Simulation summary

Calculations on a surface Hf atom (bonded to 5 O, and to F of the adsorbate; 0.8 Å below the adsorbate-free surface's top heavy atom) beside intact adsorbed XeF2 on bare monoclinic HfO2(001) (coverage 0.95 per nm²) with r²SCAN on r²SCAN+rVV10 geometries (remark: the surface is metastable, as it has a lower form; at best metastable, as a reacted form is lower) yield a ground-state QTAIM charge of Hf of 2.62 e and a Bader charge of Hf with the core hole (hole charge included) of 2.76 e.